Calculated properties

orthorhombic TiGeO4(100) surface (space group Cmmm, #65), thickness t = 9.6 Å / GGA-PBE / conduction band minimum below the vacuum level 6.31 eV
monoclinic ordered W0.5Mo0.5Se2 (space group C2/m, #12), isolated sheet, number of layers: 2 / HSE06@PBE / conduction band minimum below the vacuum level 3.49 eV
caesium hexachlorogermanate, (111)-oriented slab, approx. thickness 11 Å, Ag instead of the outermost Cs / HSE06 / conduction band minimum below the vacuum level 5.30 eV
SnSe2, Zr substituting for Sn in a sheet, 1 in 12 / rev-vdW-DF2 / conduction band minimum below the vacuum level 5.85 eV
rhombohedral ordered CsBr0.5Cl0.5(11-20) surface (space group R-3m, #166), thickness t = 7.5 Å / LAK / conduction band minimum below the vacuum level 1.26 eV
cubic magnesium monoxide(001) surface (space group Fm-3m, #225), thickness t = 8.4 Å / r²SCAN / conduction band minimum below the vacuum level 1.20 eV; vs lab value: MgO (Fm-3m): electron affinity = 1 eV
14H-cadmium diiodide, isolated sheet, number of layers: 3 / LDA / conduction band minimum below the vacuum level 4.29 eV
Ga2AlPAs2 (space group Imm2), (010) surface, 6.0 Å film / HSE06@PBE / conduction band minimum below the vacuum level 4.72 eV
beta-trisilicon tetranitride(0001) surface (space group P6_3/m, #176), thickness t = 4.4 Å / r²SCAN / conduction band minimum below the vacuum level 4.44 eV; vs lab value: Si3N4 (amorphous): electron affinity = 2.1 eV
hexagonal beryllium difluoride(10-11) surface (space group P6_222, #180), thickness t = 13.3 Å / GGA-PBEsol / conduction band minimum below the vacuum level 2.76 eV
GeBiSbSe4 (space group R3m), sheet, 1 layer / rev-vdW-DF2 (remark: doubtful) / conduction band minimum below the vacuum level 5.08 eV
GeSc2Te4 (space group I-4m2), (100) surface, 8.9 Å film / LDA / conduction band minimum below the vacuum level 4.48 eV
rhombohedral BaPbS2(11-20) surface (space group R-3m, #166), thickness t = 8.7 Å / HSE06@PBE / conduction band minimum below the vacuum level 1.72 eV
wurtzite InP (space group P63mc), (10-10) surface, 3.6 Å film / GGA-PBE / conduction band minimum below the vacuum level 3.10 eV; vs lab value: InP (zinc blende, F-43m): electron affinity = 4.38 eV (300 K)
zinc-blende aluminium arsenide(110) surface (space group F-43m, #216), thickness t = 18.1 Å / HSE06 / conduction band minimum below the vacuum level 4.20 eV; vs lab value: AlAs (F-43m): electron affinity = 3.5 eV (300 K)
MoSTe, sheet / LDA (remark: doubtful) / conduction band minimum below the vacuum level 4.86 eV